At the DFT-r2SCAN level, LiInGa2 [P4/mmm] shows a ρ_ph(300 K) along the best-conducting direction (r2SCAN) of 10.24 micro-ohm cm, a maximum-to-minimum directional resistivity ratio from the r²SCAN functional of 1.02, a phonon contribution to the resistivity at 77 K (Ziman formula, r2SCAN meta-GGA) of 2.16 micro-ohm cm, a temperature coefficient of the phonon-limited resistivity at room temperature in r2SCAN of 0.346 % per K, a Drude relaxation time at room temperature (r2SCAN) of 5.1 fs and a plasma energy ħω_p (r2SCAN) of 9.65 eV. According to DFT-r2SCAN, C14 Laves phase ScTc2 has a ρ_ph(300 K) along the best-conducting direction (r2SCAN) of 74.25 micro-ohm cm, a maximum-to-minimum directional resistivity ratio from the r²SCAN functional of 1.37, a phonon contribution to the resistivity at 77 K (Ziman formula, r2SCAN meta-GGA) of 16.99 micro-ohm cm, a temperature coefficient of the phonon-limited resistivity at room temperature in r2SCAN of 0.352 % per K, a Drude relaxation time at room temperature (r2SCAN) of 2.7 fs and a plasma energy ħω_p (r2SCAN) of 4.44 eV. According to DFT-r2SCAN, Dy2MgSi2 [P4/mbm] has a ρ_ph(300 K) along the best-conducting direction (r2SCAN) of 26.34 micro-ohm cm, a maximum-to-minimum directional resistivity ratio from the r²SCAN functional of 1.67, a phonon contribution to the resistivity at 77 K (Ziman formula, r2SCAN meta-GGA) of 4.62 micro-ohm cm, a temperature coefficient of the phonon-limited resistivity at room temperature in r2SCAN of 0.381 % per K, a Drude relaxation time at room temperature of 17.6 fs and a plasma energy ħω_p (r2SCAN) of 2.77 eV. At the DFT-r2SCAN level, WRe3C2 [P-6m2] shows a ρ_ph(300 K) along the best-conducting direction (r2SCAN) of 15.82 micro-ohm cm, a maximum-to-minimum directional resistivity ratio from the r²SCAN functional of 1.20, a phonon contribution to the resistivity at 77 K (Ziman formula, r2SCAN meta-GGA) of 1.89 micro-ohm cm, a temperature coefficient of the phonon-limited resistivity at room temperature in r2SCAN of 0.402 % per K, a Drude relaxation time at room temperature (r2SCAN) of 18.1 fs and a plasma energy ħω_p (r2SCAN) of 4.02 eV. According to DFT-r2SCAN, TiBeB [Imma] has a ρ_ph(300 K) along the best-conducting direction (r2SCAN) of 14.74 micro-ohm cm, a maximum-to-minimum directional resistivity ratio from the r²SCAN functional of 2.18, a Ziman resistivity ρ_e-ph at T = 77 K of 1.68 micro-ohm cm, a temperature coefficient of the phonon-limited resistivity at room temperature in r2SCAN of 0.437 % per K, a Drude relaxation time at room temperature (r2SCAN) of 11.9 fs and a plasma energy ħω_p (r2SCAN) of 4.55 eV. According to DFT-r2SCAN, beta′-CuZn has a ρ_ph(300 K) along the best-conducting direction (r2SCAN) of 3.93 micro-ohm cm, a maximum-to-minimum directional resistivity ratio from the r²SCAN functional of 1.00, a phonon contribution to the resistivity at 77 K (Ziman formula, r2SCAN meta-GGA) of 0.73 micro-ohm cm, a temperature coefficient of the phonon-limited resistivity at room temperature in r2SCAN of 0.352 % per K, a Drude relaxation time at room temperature (r2SCAN) of 12.8 fs and a plasma energy ħω_p (r2SCAN) of 9.87 eV. At the DFT-r2SCAN level, Hf2SiAsTe2 [P-4m2] shows a ρ_ph(300 K) along the best-conducting direction (r2SCAN) of 11.09 micro-ohm cm, a maximum-to-minimum directional resistivity ratio from the r²SCAN functional of 37.04, a phonon contribution to the resistivity at 77 K (Ziman formula, r2SCAN meta-GGA) of 2.22 micro-ohm cm, a temperature coefficient of the phonon-limited resistivity at room temperature in r2SCAN of 0.381 % per K, a Drude relaxation time at room temperature (r2SCAN) of 19.8 fs and a plasma energy ħω_p (r2SCAN) of 3.89 eV. According to DFT-r2SCAN, Na5Ca2N [R-3m] has a ρ_ph(300 K) along the best-conducting direction (r2SCAN) of 3.49 micro-ohm cm, a maximum-to-minimum directional resistivity ratio from the r²SCAN functional of 31.72, a phonon contribution to the resistivity at 77 K (Ziman formula, r2SCAN meta-GGA) of 0.92 micro-ohm cm, a temperature coefficient of the phonon-limited resistivity at room temperature in r2SCAN of 0.359 % per K, a Drude relaxation time at room temperature (r2SCAN) of 45.5 fs and a plasma energy ħω_p (r2SCAN) of 4.57 eV. At the DFT-r2SCAN level, Sc3Mg7N2 [P-3m1] shows a ρ_ph(300 K) along the best-conducting direction (r2SCAN) of 10.49 micro-ohm cm, a maximum-to-minimum directional resistivity ratio from the r²SCAN functional of 7.77, a phonon contribution to the resistivity at 77 K (Ziman formula, r2SCAN meta-GGA) of 1.48 micro-ohm cm, a temperature coefficient of the phonon-limited resistivity at room temperature in r2SCAN of 0.406 % per K, a Drude relaxation time at room temperature (r2SCAN) of 19.9 fs and a plasma energy ħω_p (r2SCAN) of 4.07 eV. At the DFT-r2SCAN level, Zr2Be2C3 [R-3m] shows a ρ_ph(300 K) along the best-conducting direction (r2SCAN) of 16.32 micro-ohm cm, a maximum-to-minimum directional resistivity ratio from the r²SCAN functional of 1.23, a phonon contribution to the resistivity at 77 K (Ziman formula, r2SCAN meta-GGA) of 0.80 micro-ohm cm, a temperature coefficient of resistivity (TCR) due to electron-phonon scattering at room temperature of 0.528 % per K, a Drude relaxation time at room temperature (r2SCAN) of 26.7 fs and a plasma energy ħω_p (r2SCAN) of 3.24 eV. At the DFT-r2SCAN level, TiV2B4 [Immm] shows a ρ_ph(300 K) along the best-conducting direction (r2SCAN) of 9.94 micro-ohm cm, a maximum-to-minimum directional resistivity ratio from the r²SCAN functional of 1.18, a Ziman resistivity ρ_e-ph at T = 77 K of 0.41 micro-ohm cm, a temperature coefficient of the phonon-limited resistivity at room temperature in r2SCAN of 0.509 % per K, a Drude relaxation time at room temperature (r2SCAN) of 40.1 fs and a plasma energy ħω_p (r2SCAN) of 3.33 eV. According to DFT-r2SCAN, RbNb6S8 [P-6] has a ρ_ph(300 K) along the best-conducting direction (r2SCAN) of 65.87 micro-ohm cm, a maximum-to-minimum directional resistivity ratio from the r²SCAN functional of 27.10, a phonon contribution to the resistivity at 77 K (Ziman formula, r2SCAN meta-GGA) of 32.56 micro-ohm cm, a temperature coefficient of the phonon-limited resistivity at room temperature in r2SCAN of 0.356 % per K, a Drude relaxation time at room temperature (r2SCAN) of 5.5 fs and a plasma energy ħω_p (r2SCAN) of 2.20 eV.